Calculated properties

r2SCAN+rVV10 + spin-orbit coupling predicts that Ni on W's site in free-standing monolayer 2H-WS2 (remark: such values missed their lab check) has a transition level ε(+/0) measured from the VBM of 0.01 eV, a transition level ε(+/0) measured down from the CBM of 1.70 eV, a charge-state transition energy E(+1/0) on the absolute vacuum scale of -5.71 eV, a transition level ε(0/-) measured from the VBM of 1.13 eV, a transition level ε(0/-) measured down from the CBM of 0.58 eV and a charge-state transition energy E(0/-1) on the absolute vacuum scale of -4.59 eV.

r2SCAN+rVV10 predicts that the reaction O-SiH(NMe2)2* + H2O → O-SiH(NMe2)(OH)* + HNMe2 (co-reactant's ligand exchange; following O-H* + SiH(NMe2)3 → O-SiH(NMe2)2* + HNMe2; the grafted Si is bonded to one O of the surface) on OH-terminated α-cristobalite SiO2(101), 4.9 single SiOH/nm² (A = 1.63 nm² per surface cell) has a transition-state interatomic distance of the Si–O bond made in the reaction of 2.09 Å, a transition-state interatomic distance of the H–O bond made in the reaction of 1.59 Å, a transition-state interatomic distance of the H–N bond made in the reaction of 1.17 Å, a TS bond length of the shorter of the two O–H bonds that are cleaved of 1.01 Å, a R(O-H) in the transition-state geometry, longer of the two bonds broken of 1.32 Å and a d(Si–N) at the TS (bond cleaved) of 1.85 Å.

PBEsol on HSE06 geometries gives a Cu_{Ga} center in β-gallium oxide (space group No. 12) (charge 0, spin 1, on the Ga site with 6 O at a mean 2.00 Å, about Cs symmetry, nucleus: Ga with 6 O at 1.94 to 2.08 Å, 3.07 Å from the atom with the most spin, mean of 2 alike) a ⁶⁹Ga nuclear quadrupole coupling eQV_zz/h of 10.5 MHz and a ∫(ρ↑ − ρ↓) dV over the atom's Voronoi cell of -0.001 electrons.

HSE06 gives a substitutional nitrogen impurity (N_O) in an amorphous oxide of In and Zn in the atomic ratio 2:1 (mean over 6 sites with 4 In around the defect's anion, Fermi level at the conduction band minimum, against ½N2 and ½O2) (remark: a learned potential made the glass; not checked against measurements, and a related check on crystals missed) a formation energy of the defect in the -1 charge state of 4.47 eV.

r2SCAN+rVV10 gives the tetragonal polymorph of HfO2 (P42/nmc) (in-plane cell vectors of the polar phase's (001) plane scaled by -3% biaxial strain, own orientation of lowest energy) an average volume per cation of 32.26 Å^3 and a mean in-plane stress (tensile positive) of -9.7 GPa.

HSE06 on r2SCAN geometries gives an O atom (bonded to 1 In and 3 Zn; 3.73 Å from the defect) at interstitial H (charge +1; as a hydroxyl; nearest metals Ga at 2.3 Å, Zn at 2.5 Å, In at 2.5 Å, Ga at 2.6 Å and Zn at 2.9 Å) in amorphous indium gallium zinc oxide with an atomic ratio of In:Ga:Zn = 2:1:2 (remark: such values missed their lab check; a learned potential made the glass) a ¹⁷O quadrupolar coupling constant C_Q of 1.63 MHz.

LAK on r2SCAN geometries gives an O atom (neighbours Zn at 1.96 Å (which has 4 O), Zn at 2.05 Å (4 O), In at 2.19 Å (6 O), In at 2.51 Å (5 O); 3.38 Å from the defect) at an O vacancy (charge +1; the missing O was bonded to 3 In; nearest metals In at 1.9 Å, In at 2.0 Å, In at 2.6 Å, Ga at 2.9 Å and In at 3.1 Å) in a-InGaZnO4 at a low density of 5.53 g/cm³ (remark: not checked against measurements; a learned potential made the glass; this form is never the stable one in HSE06) a ¹⁷O isotropic hyperfine coupling constant of -67.1 MHz, a smallest-magnitude principal component of the oxygen-17 hyperfine interaction of -53.9 MHz, an intermediate-magnitude principal value of the ¹⁷O hyperfine tensor of -54.0 MHz and a principal ¹⁷O HFCC (largest in magnitude) of -93.4 MHz.

BEEF-vdW on rescaled rev-vdW-DF2 geometries predicts that substitutional Ga on one Si site 1.9 Å below the Si-terminated PtSi(011) surface (indexed with b < a < c) (remark: the same calculation in rev-vdW-DF2 missed its lab check on pure metals) has a formation energy of substitutional Ga at the Si site relative to GaH3(g) − 3/2 H2(g) and Si(s) of -1.37 eV and an impurity segregation energy, E(this site) − E(same site type 5.1 Å deep) of 0.23 eV.

optB86b-vdW predicts that antiparallel-stacked bilayer SnS2 (AbC CbA) (εxx = εyy = -4%, atomic planes listed from the bottom, A/B/C for anions and a/b/c for cations) (remark: not checked against measurements; sensitive to the choice of valence shells) has an energy difference relative to the AbC AcB stacking configuration of 67.60 meV per unit cell and a vertical distance between the nearest atomic planes of adjacent layers of 3.649 Å.

scalar-relativistic ωB97M-V predicts that an isolated neutral Mg–Hg atom pair (lowest electronic state found, head-on collision, vs. center-of-mass energy) (remark: not checked against measurements) has a minimum approach distance at an energy of 1000 eV of 0.561 Å and a minimum approach distance at an energy of 3000 eV of 0.3876 Å.

ωB97M-V//PBE0-D3(BJ) gives the gas-phase reaction ZnMe(acac) → Zn(acac) + Me (acac: acetylacetonato) (remark: this method missed its lab check) an enthalpy of bond dissociation at 298 K of 314.8 kJ/mol, a reaction free energy at 298 K and 1 bar of 272 kJ/mol, a reaction free energy at 500 K and 1 bar of 241 kJ/mol and a reaction free energy at 700 K and 1 bar of 210 kJ/mol.

HSE06 on r2SCAN geometries predicts that an O atom (bonded to 2 In and 1 Ga at 1.80 to 2.18 Å) in amorphous In-Ga-O with In:Ga = 1:1 (pristine structure from quench run 2) (remark: such values missed their lab check; a learned potential made the glass; the sign means little, as η is near 1) has a ¹⁷O quadrupolar coupling constant C_Q of 5.97 MHz.

rev-vdW-DF2 gives Ir(PF3)* → Ir* + PF3* on the Si-terminated IrSi(011) surface (b < a < c) an Ir-P bond length in the transition state (breaking bond) of 3.67 Å, a magnitude of the imaginary frequency at the transition state in the rigid-slab approximation of 57 1/cm, a net Bader charge on the adsorbate in the activated complex of -0.93 e and a zero-point vibrational energy correction to the forward reaction barrier of -0.03 eV.

HISS predicts that a Si_{P} center in indium phosphide (spin magnetic moments of 1 and 0 μB in charge states 0 and -1, respectively) (remark: from an extrapolated curve; such barriers missed their lab check, and real ones can be far lower) has a Marcus barrier for conduction-band electron capture by the 0 charge state of 1.52 eV, a classical hole capture barrier at charge -1 from the configuration coordinate diagram of 0.02 eV and a nonradiative hole capture barrier in the Marcus approximation, charge state -1 before capture of 0.00 eV.

HSE06 gives a Ti_{La} center in A-lanthanum oxide (using elemental reference phases for the atomic chemical potentials) (remark: a hybrid suits this metal reservoir poorly; not checked against measurements) a formation energy for EF in the middle of the band gap of 0.52 eV, a stable charge state q at midgap EF of 1 e, a defect formation energy of the +1 charge state for EF at the valence band edge of -2.12 eV, a defect formation energy of the 0 charge state for EF at the valence band edge of 1.96 eV, a defect formation energy of the -1 charge state for EF at the valence band edge of 6.72 eV and a defect formation energy of the -2 charge state for EF at the valence band edge of 11.57 eV.

ωB97X-D3(BJ) gives gaseous SiCl3F a total dipole moment of 0.54 D.

r²SCAN predicts that polar orthorhombic (Pca21) Hf0.5Zr0.5O2 with Ce on 12.5% of the cation sites (σ = 0, Hf14Zr14Ce4O64 SQS (one configuration), monodomain, direction 1 = longest axis, direction 3 = +P defined from the fluorite structure) (remark: not checked against measurements) has an elastic constant C44 of 84 GPa, an elastic constant C55 of 77 GPa and an elastic constant C66 of 112 GPa.

r²SCAN gives an O atom (bonded to 3 In; 2.56 Å from the defect) at interstitial H (charge +1; as a hydroxyl; nearest metals In at 2.6 Å, Zn at 2.6 Å, In at 2.7 Å, In at 2.8 Å and Ga at 3.2 Å) in amorphous indium gallium zinc oxide with an atomic ratio of In:Ga:Zn = 4:1:1 (remark: such values missed their lab check; a learned potential made the glass; the sign means little, as η is near 1) a ¹⁷O quadrupolar coupling constant C_Q of 5.53 MHz and a quadrupole asymmetry parameter η of 0.91.

HSE06 on r2SCAN geometries predicts that a Zn atom (bonded to 4 O; to 5 O without the defect; 2.93 Å from the defect) at interstitial H (charge -1; as H on metal; nearest metals In at 1.8 Å, Zn at 1.9 Å, In at 2.5 Å, In at 2.8 Å and Zn at 2.8 Å) in amorphous In-Zn-O with In:Zn = 1:1 (remark: such values missed their lab check; a learned potential made the glass; usually not the lowest form at this charge) has a ⁶⁷Zn quadrupole coupling constant (C_Q) of 18.8 MHz.

HSE06 ΔSCF on r2SCAN geometries gives a Ga atom (neighbours O at 1.82, 1.89, 1.92, 2.03 and 2.05 Å; nearest metal Zn at 2.86 Å) in amorphous indium gallium zinc oxide with an atomic ratio of In:Ga:Zn = 1:3:6 (pristine structure from quench run 4) (remark: not checked against measurements; a learned potential made the glass) a Ga 2p core-level shift (CLS) from the mean Ga binding energy in the pristine film of -0.25 eV.

r2SCAN-D4//PBE0-D3(BJ) predicts that the gas-phase reaction SiH3(NHMe) → SiH2 + MeNH2 (remark: not checked against measurements; the saddle lies below the separated products) has a one-step enthalpic barrier at 298 K of 268.5 kJ/mol.

r2SCAN-D4//ωB97X-D3(BJ) gives gaseous RhF(OH) (name: fluoro(hydroxo)rhodium) (remark: the doublet is spin-contaminated, so the true gap may differ much) a doublet–quartet electronic energy gap (ED − EQ) of 0.19 eV.

HSE06 predicts that an O vacancy with added F near the interface of amorphous Al2O3 on amorphous InGaZn4O7 (0.2 Å into the amorphous InGaZn4O7 from interface 2) (remark: one site in one model; includes a wider rearrangement of the stack; not checked against measurements) has a F binding energy at fixed charge state q = +1 (free-atom reference, positive = bound) of 6.29 eV and an energy required to remove the F atom to a free atom, with the Fermi level at the CBM of amorphous InGaZn4O7 of 5.90 eV.

r²SCAN gives polar orthorhombic Hf0.5Zr0.5O2 (space group 29) with cation-site Y at 6.25% and compensating O vacancies on 1.56% of the O sublattice ((111) film with εxx = εyy = -2% in the film plane, one Hf15Zr15Y2O63 SQS supercell, homogeneous reversal via space group Pbcm, O atoms traversing the cation planes) (remark: the same calculation in r2SCAN+rVV10 missed its lab check; real films switch at far lower fields) a homogeneous-switching coercive field from the path's steepest slope, forward of 16.5 MV/cm and an intrinsic coercive field from max. dE/dP along the path, backward switching of 15.6 MV/cm.

r2SCAN+rVV10 on rescaled rev-vdW-DF2 geometries predicts that P in place of one Ir atom 2.3 Å below the Al/Ir-terminated IrAl(110) surface (P relaxes off the site) (remark: the same calculation in rev-vdW-DF2 missed its lab check on pure metals) has a formation energy of substitutional P at the Ir site relative to PH3(g) − 3/2 H2(g) and Ir(s) of 2.45 eV and an impurity segregation energy, E(this site) − E(same site type 4.4 Å deep) of -1.10 eV.

harmonic transition-state theory on optB88-vdW//rev-vdW-DF2 gives the reaction AlH(N(CH3)2)* → Al(N(CH3)2)* + H* on Al-terminated RuAl(100) (remark: the same calculation in rev-vdW-DF2 missed its lab check on barriers) a log10 of the forward rate coefficient in s⁻¹ at 200 °C of 4.5, a log10 of the forward rate coefficient in s⁻¹ at 300 °C of 6.1, a log10 of the forward rate coefficient in s⁻¹ at 400 °C of 7.1 and a log10 of the site-normalized backward rate constant in s⁻¹ at unit coverages, 300 °C of 10.3.

r2SCAN+rVV10 on rescaled rev-vdW-DF2 geometries gives substitutional Sc at the Mo site 1.1 Å below the Si-terminated (112) surface of tetragonal MoSi2 (remark: the same calculation in rev-vdW-DF2 missed its lab check on pure metals) an energy to replace one molybdenum atom with scandium using the elemental solids as reservoirs of 0.67 eV and an impurity segregation energy, E(this site) − E(same site type 5.0 Å deep) of -1.05 eV.

r2SCAN+rVV10 predicts that non-polar orthorhombic (Pbcn) HfO2 with uncompensated vacancies on 3.12% of the O sites (stress-free, Hf32O62 cell) (remark: not checked against measurements) has a pseudocubic short-axis length of 4.917 Å, a median of the three pseudocubic lattice parameters of 5.183 Å and a largest pseudocubic lattice parameter of 5.673 Å.

harmonic transition-state theory on RPBE//rev-vdW-DF2 gives the reaction CH2CHCHCH2* → CH2CHCHCH* + H* on Ru(0001) a log10 of the forward rate coefficient in s⁻¹ at 200 °C of 10.0, a log10 of the forward rate coefficient in s⁻¹ at 300 °C of 10.6, a log10 of the forward rate coefficient in s⁻¹ at 400 °C of 10.9, a log10 of the site-normalized backward rate constant in s⁻¹ at unit coverages, 300 °C of 7.3 and a log10 of the probability of reaction per surface impingement from the gas at 300 °C of 0.0.

r2SCAN+rVV10 gives 6.25 cat.% Al-doped HfO2 in the m-phase (P21/c) with 1.56% of its O sites vacant for charge balance and the dopants progressively filling adjoining cation layers perpendicular to the b direction of the ferroelectric cell (relaxed lattice, Hf30Al2O63 simulation cell) a mean static relative permittivity at constant strain of 17.5, a lowest principal low-frequency permittivity at constant strain, electronic plus ionic of 15.3, a median principal value of the static relative permittivity tensor, constant strain of 17.9 and a highest principal static relative permittivity at constant strain of 19.3.

r2SCAN+rVV10 predicts that the reaction La(CH3COO)2* + F* → La vacancy + LaF(CH3COO)2(g) at a top La atom (originally bonded to 9 F) on LaF3 (0001) surface (surface area of 1.33 nm² per cell) (remark: not checked against measurements) has an etch product desorption energy of 6.25 eV.

r2SCAN+rVV10 gives one Ag atom on free-standing monolayer h-BN with a divacancy (where it lands, in a periodic sheet of 70 atoms) a top filled electronic level, measured from the vacuum level on the side where the atom sits of -5.62 eV and an E_LUMO vs. vacuum level on the side with the atom of -4.94 eV.